DFT results

hybrid DFT (HSE06) gives an interstitial F atom (F(i)) in zinc-blende ZnSe (F-43m) (remark: a lower state may be missing; the host's gap may be too narrow; this method missed its lab check) a (+/-) defect level above the top of the valence band of 0.38 eV and a (+/-) defect level below the bottom of the conduction band of 2.04 eV.
r2SCAN+rVV10 gives the reaction O-H* + SiH(NMe2)3 → O-Si(NMe2)3* + H2 (SiH(NMe2)3 = tris(dimethylamino)silane) on OH-terminated amorphous SiO2 (4.1 OH nm⁻²) (simulation cell cross-section 1.45 nm²) (remark: one patch of a glass that a learned potential made; the slab has a lower form) a Bader partial charge on the reacting Si atom in the transition-state structure of 3.06 e.
RPBE ΔSCF on r2SCAN+rVV10 geometries gives a C atom (bonded to 3 H and N; one of 9 alike) of intact adsorbed Ta(NMe2)5 on uncovered (110) face of molybdenum (adsorbed at an areal density of 0.89/nm²) (remark: its lab check passed, but had no case like this; partly dissociated, with a bond stretched by over 18%; at best metastable, as a reacted form is lower) a C 1s BE (vs. EF, one-point calibration to experiment) of 285.43 eV.
r2SCAN-D4//ωB97X-D3(BJ) gives gaseous SiHMeCl (name: chlorohydrido(methyl)silicon) (remark: not checked against measurements) a vertical ionization energy of 8.38 eV, an adiabatic ionization energy (AIE) of 7.36 eV, an EA_vert of 0.70 eV and a VDE (anion) of 2.09 eV.
rev-vdW-DF2//r2SCAN+rVV10 gives the ligand transfer F* + SiHCl(CH3)2 → Cl* + SiHF(CH3)2, which hands Cl to a top La atom (originally bonded to 9 F) on LaF3 (0001) (1.33 nm^2 surface supercell) (remark: r2SCAN+rVV10 missed its lab check on barriers; includes a rearrangement after desorption) an overall activation barrier including product desorption (maximum energy increase from any state to a subsequent one) of 0.61 eV.
PBE0-D3(BJ) predicts that the gas-phase reaction SiH3(hmds) → SiH2 + SiMe3(NHSiMe3) (hmds: bis(trimethylsilyl)amido) (remark: not checked against measurements) has a reaction enthalpy at 298 K of 288.7 kJ/mol and a reaction entropy at 298 K and 1 bar of 170 J/(mol K).
RPBE//rev-vdW-DF2 predicts that the surface reaction CH2CHCH(a) → C2H2(a) + CH2(a) on Si-terminated MnP-structured RhSi(011) (axes b < a < c) (remark: not checked against measurements) has a reaction energy with each species adsorbed separately of 0.73 eV.
B2GP-PLYP-D3(BJ)//ωB97X-D3(BJ) predicts that ion-pair production in the gas phase (e + SnF3(OH) → SnF2(OH)⁺ + F⁻ + e) (remark: not checked against measurements) has a thermodynamic threshold energy at 0 K of 10.62 eV.
ωB97M-V//ωB97X-D3(BJ) gives dissociative electron capture by gaseous VOBr to give VO⁻ and atomic bromine (remark: not checked against measurements) a thermodynamic threshold energy at 0 K of 2.69 eV.
LAK on r2SCAN geometries gives a Zn atom (bonded to 4 O; 3.05 Å from the defect) at interstitial H (charge -1; as H on metal; nearest metals Zn at 1.7 Å, Zn at 1.8 Å, Zn at 2.5 Å, Zn at 2.6 Å and Zn at 3.0 Å) in amorphous In-Zn mixed oxide with a molar In-to-Zn ratio of 1:3 (remark: such values missed their lab check; a learned potential made the glass; usually not the lowest form at this charge; includes a lasting rearrangement of the glass) a ⁶⁷Zn C_Q of 27.5 MHz.
harmonic transition-state theory on rev-vdW-DF2 gives the reaction CH2CH2CCCHCHC* → CHCH2CCCHCHC* + H* on Ir(211) (remark: this method missed its lab check on barriers) a decadic logarithm of the forward rate coefficient in s⁻¹ at 200 °C of 10.6, a decadic logarithm of the forward rate coefficient in s⁻¹ at 300 °C of 11.1, a decadic logarithm of the forward rate coefficient in s⁻¹ at 400 °C of 11.4 and a 300 °C reverse rate constant per site at unit coverages, log10(k/s⁻¹) of 7.2.
optB88-vdW//r2SCAN+rVV10 predicts that the reaction [C4H7O]* + MoF6 → F* + [C4H7O]MoF5* at a full inhibitor layer of butanal (bound by butanal → C4H7O* + ½ H2; 5.6 per nm²), less one molecule per cell, on clean TiN (100) facet (simulation cell cross-section 1.78 nm²) (remark: not checked against measurements; a lower path may exist; from a constrained structure, not a true saddle; the top may be a constrained point on the way into the layer) has a saddle-point energy relative to the isolated reactants of -1.43 eV.
r2SCAN+rVV10 predicts that the reaction Si-F + HBr → Si-Br + HF of one molecule with one Si-F bond in F-doped silicon oxide (SiOF) with 7 at.% F (amorphous Si36F8O68 model) (one representative 1.57 Å bond, attacked Si coordinated by 1 F and 3 O, leaving F by 1 Si) (remark: the glass is a bond-switching model) has a zero-point shift in the energy of the molecular precursor state at the bond (free gas and empty glass as reference) of 0.03 eV, a ZPE correction to the TS energy (relative to the gas-phase molecule and the empty glass) of -0.01 eV and a change in zero-point energy on reaction, from the free gas and the empty glass to the reacted glass and the free by-product of 0.04 eV.
CCSD(T)//ωB97X-D3(BJ) gives the gas-phase dissociation S(O)H2 → S(O)H + H (remark: not checked against measurements) a 0 K bond dissociation energy of 2.41 eV.
rev-vdW-DF2 predicts that Hf2Al (I4/mcm) has a nearest-neighbour Al-Al distance of 2.603 Å, a d_min(Al-Hf) of 2.897 Å and a nearest-neighbour Hf-Hf distance of 2.908 Å.
DFT (r2SCAN) gives a Zn atom (bonded to 5 O; to 4 O without the defect; 3.79 Å from the defect) at an O vacancy holding one H (charge -1; as H on metal; the missing O was bonded to 1 In, 1 Ga and 1 Zn; nearest metals Zn at 1.8 Å, In at 1.8 Å, In at 2.8 Å, In at 2.9 Å and Ga at 3.1 Å) in amorphous indium gallium zinc oxide with an atomic ratio of In:Ga:Zn = 4:2:3 (remark: such values missed their lab check; a learned potential made the glass; metals trap two of the electrons, and in HSE06 such forms are almost never as stable as charge +1) a ⁶⁷Zn C_Q of 13.8 MHz and an EFG asymmetry parameter η of 0.35.
PBEsol + Boltzmann transport with a constant mean free path gives full-Heusler LiRhGa2 (DFT-r2SCAN optimised crystal structure) (remark: the same calculation in r2SCAN missed its lab check) an ordinary Hall coefficient for ωcτ ≪ 1 at 295 K (RH < 0 for electrons) of 0.405 ×10⁻¹⁰ m³/C.
DFT (r2SCAN) predicts that Pt diffusion by exchange with a vacancy in molybdenum silicide MoSi2 (I4/mmm) (occupying the Mo lattice site, associated with a missing Mo atom) has a Bader charge of Pt in the lowest-energy configuration of -1.23 e, a magnetic moment of the platinum atom in the minimum-energy configuration of 0.0 Bohr magnetons, a ΔV_rel (ground state) of -1.2 Å³, a nearest platinum-silicon separation in the lowest-energy state of 2.57 Å and a nearest platinum-molybdenum separation in the lowest-energy state of 3.12 Å.
HSE06 on r2SCAN geometries gives a Zn atom (bonded to 4 O at 1.94 to 2.05 Å) in amorphous indium gallium zinc oxide with an atomic ratio of In:Ga:Zn = 2:3:1 (pristine, quenched model 1) (remark: such values missed their lab check; a learned potential made the glass) a ⁶⁷Zn C_Q of 30.6 MHz.
DFT (r2SCAN) gives an Os self-interstitial (Os(i)) in Os2Al3 intermetallic (I4/mmm) (remark: another form has nearly the same energy) a defect relaxation volume (245-site supercell) of 27.9 Å³, a shortest defect–Al distance of 2.24 Å and a Bader net charge of the osmium atom forming the defect of -2.54 e.
LAK ΔSCF on r2SCAN geometries gives a Ga atom (neighbours O at 1.82, 1.85 and 1.87 Å; H at 1.60 Å; nearest metal Zn at 2.88 Å; 1.6 Å from the defect) at an O vacancy holding two H (charge +2; as one H on metal and a hydroxyl; the missing O was bonded to 1 In and 2 Ga; nearest metals Ga at 1.7 Å, In at 2.2 Å, Ga at 2.5 Å, Zn at 3.0 Å and Ga at 3.5 Å) in reduced-density amorphous InGaZnO4 (ρ = 5.53 g cm⁻³) (remark: not checked against measurements; a learned potential made the glass; without the cell's charged background, about 0.2 eV higher per unit of positive charge) a Ga 2p chemical shift in binding energy, referenced to the average of all Ga sites in the defect-free film of 0.12 eV.
RPBE//rev-vdW-DF2 gives the reaction SiH2SiH2* → 2 SiH2* on Co/Si-terminated CoSi(100) precovered with 12.8 Si per nm² (cell cross-section 1.17 nm^2) (remark: not checked against measurements; the surface itself rearranges) a reaction energy with each species adsorbed separately of 0.15 eV.
RPBE//r2SCAN+rVV10 gives mixed H/Br-terminated Si(110), made from the one-H-per-top-Si-atom surface by replacing 4.8 H per nm² with Br (1.25 nm^2 surface supercell) (remark: r2SCAN+rVV10 missed its lab check on level shifts) a surface-modification-induced change in vacuum level relative to the electrostatic potential at the slab center of 0.65 eV.
DFT (r2SCAN) predicts that Tc on Ga's site in CuAu-type InGaAs2 (net spin 1 μB at charge +1 and 0 μB at charge 0) (remark: such values missed their lab check) has an E(q = +1, Req of q = 0) − E(q = +1, Req of q = +1) of 0.06 eV, an electron–phonon coupling strength (Huang–Rhys factor) in charge state +1, from the geometry of charge state 0 of 3.0, an effective harmonic phonon energy of the q = +1 potential energy curve in the +1/0 configuration coordinate diagram of 18 meV, an E(q = 0, Req of q = +1) − E(q = 0, Req of q = 0) of 0.06 eV, an electron–phonon coupling strength (Huang–Rhys factor) in charge state 0, from the geometry of charge state +1 of 3.0 and an effective harmonic phonon energy of the q = 0 potential energy curve in the +1/0 configuration coordinate diagram of 18 meV.